Computed values

[r²SCAN] interstitial Ni in amorphous LaAlO3, in charge state +2, mean value across supercells (remark: a learned potential made the glass): Bader charge of Ni (at the start of migration) = 1.10 e, net spin moment (at the start of migration) = 1 μB, distance from Ni to its nearest atom (at the start of migration) = 1.89 Å, strain energy of the glass (at the start of migration) = 3.66 eV
[r²SCAN] ruthenium silicide RuSi (space group Pm-3m, No. 221), interstitial Ni (Ni_i) diffusion: Bader charge of Ni (in the lowest state) = -1.01 e, magnetic moment of Ni (in the lowest state) = 0 μB, relaxation volume (in the lowest state) = 20.5 Å³, shortest Ni-Si distance (in the lowest state) = 2.02 Å, shortest Ni-Ru distance (in the lowest state) = 2.11 Å
[r²SCAN] interstitial Ni in amorphous Al3O3N, net charge +2, mean of per-cell minimum-energy sites (remark: a learned potential made the glass): Bader charge of Ni = 1.02 e, net spin moment = 1 μB
[r²SCAN] single Ni impurity atom in a bond-switched amorphous SiO2 network at ordinary density, net charge 0, mean of per-cell minimum-energy sites (remark: the glass is a bond-switching model): Bader charge of Ni = 0.11 e, net spin moment = 0.0 μB
[r²SCAN] Ag (space group Fm-3m, No. 225), Ni substitutional, 108-atom host supercell: Bader charge of Ni = 0.06 e, shortest Ni-Ag distance = 2.84 Å, displacement of Ni off the lattice site = 0.00 Å, coordination number of Ni = 12, relaxation volume = -8.0 Å³, isotropic value of the elastic dipole tensor = -5.2 eV
[r²SCAN] interstitial Ni in amorphous SrTiO3, in charge state +2, mean value across supercells (remark: a learned potential made the glass): Bader charge of Ni (at the transition state of migration) = 1.17 e, net spin moment (at the transition state of migration) = 2 μB, distance from Ni to its nearest atom (at the transition state of migration) = 1.88 Å, strain energy of the glass (at the transition state of migration) = 3.49 eV
[r²SCAN] interstitial Ni in amorphous InGaZnO4, in charge state +3, mean value across supercells (remark: a learned potential made the glass; an electronic state is unsure; charge or spin leaves the guest in some cells): Bader charge of Ni (at the transition state of migration) = 1.25 e, net spin moment (at the transition state of migration) = 3 μB, distance from Ni to its nearest atom (at the transition state of migration) = 1.85 Å, strain energy of the glass (at the transition state of migration) = 5.01 eV
[r²SCAN] niobium boride NbB2 (space group P6/mmm, No. 191), Ni diffusing by the vacancy mechanism, Nb-site substitutional–vacancy pair, vacancy also on the Nb site: Bader charge of Ni (in the lowest state) = 0.22 e, magnetic moment of Ni (in the lowest state) = 0 μB, relaxation volume (in the lowest state) = -6.0 Å³, shortest Ni-B distance (in the lowest state) = 2.04 Å, shortest Ni-Nb distance (in the lowest state) = 2.61 Å
[r2SCAN on r2SCAN+rVV10 geometries] clean NiSi(010) surface (indexed in Pnma with b as the shortest axis), surface Ni atom (bonded to 4 Si, and to C and Pt of the adsorbate; 0.3 Å above the adsorbate-free surface's top heavy atom) beside reacted Pt(MeCp)Me3 (split into C2H6Pt (on Ni and Si), C6H7 (on Ni and Si) and CH3 (on Si)), coverage 0.89 × 10¹⁴ cm⁻² (remark: the thin slab distorts; the surface is metastable, as it has a lower form; other products may be lower): Bader charge of Ni (ground state) = -0.33 e, Bader charge of Ni (with the core hole, counting its charge) = 0.03 e
[r2SCAN on r2SCAN+rVV10 geometries] bare Ni(111), surface Ni atom (bonded to H and 9 Ni; level with the adsorbate-free surface's top heavy atom; one of 2 alike) beside reacted EtSH (split into C2H5S (on Ni) and H (on Ni)), coverage 1.20 per nm² (remark: other products may be lower): Bader charge of Ni (ground state) = 0.01 e, Bader charge of Ni (with the core hole, counting its charge) = 0.18 e, local spin moment of Ni (ground state) = 0.61 μB, local spin moment of Ni (with the core hole) = -0.03 μB